{"compound": "Ba2ZrTiO6", "space_group": "Fm-3m", "system": "neutral Zr vacancy, 40-atom cell", "method": "DFT (PBEsol)", "remark": "doubtful: the moment doesn't fit the electron count, so bands are partly filled on this k-mesh", "total spin magnetic moment of the cell [Bohr magnetons]": 3.333, "maximum spin magnetic moment on a single atom [Bohr magnetons]": 0.330}
{"compound": "Ge2SiC", "space_group": "R3m", "method": "PET-OMAD-S (machine-learned potential)", "mean atomic volume [Å^3/atom]": 16}
{"compound": "HfTiTa4Nb2C8", "space_group": "P-1", "method": "SevenNet-l3i5 (machine-learned potential)", "K0 [GPa]": 294}
{"compound": "trigonal indium(III) sulfide", "space_group": "P-3m1", "system": "ultrathin sheet, thickness of 2 layers", "method": "PBE+D3(BJ)", "⟨dNN⟩ [Å]": 2.581, "thickness excluding van der Waals radii [Å]": 15.00, "average interlayer spacing [Å]": 8.962}
{"compound": "Ba2Ca2TiRuO8", "space_group": "Amm2", "method": "DFT (PBEsol)", "remark": "doubtful: it includes the strain energy of another functional's geometry", "mixing enthalpy with respect to I4mm BaCaRuO4 and I4mm BaCaTiO4 [meV/atom]": -2.699}
{"compound": "In8AlGa3P12", "space_group": "P1", "method": "PET-OMAD-S (machine-learned potential)", "shear modulus (VRH average) [GPa]": 33.21, "Hill-averaged Young's modulus [GPa]": 85.87, "frequency of the highest optical mode at Γ in the computed cell [1/cm]": 412.1, "mixing enthalpy with respect to Cm In2GaP3 and Cm In2AlP3 [meV/atom]": 0.169, "isotropic Poisson ratio (VRH)": 0.293, "Vickers hardness (empirical model) [GPa]": 5.014}
{"compound": "rock-salt sodium chloride", "space_group": "Fm-3m", "system": "(001) surface plane, 14.0 Å thick layer", "method": "DFT (PBEsol)", "ionization energy [eV]": 6.7, "experiment": "NaCl (Fm-3m): ionisation energy = 8.54 eV (photoelectric threshold)"}
{"compound": "Ag4Al", "space_group": "R-3m", "system": "Ag-site In (In_Ag) (next to 9 Ag and 3 Al), In doping level: 6.25%", "method": "DFT (r2SCAN)", "unit-cell parameter a [Å]": 2.915, "c-axis length [Å]": 35.13, "mean distance between the dopant and its 12 nearest neighbours [Å]": 2.927, "ΔV_atom/V_atom [%]": 1.873}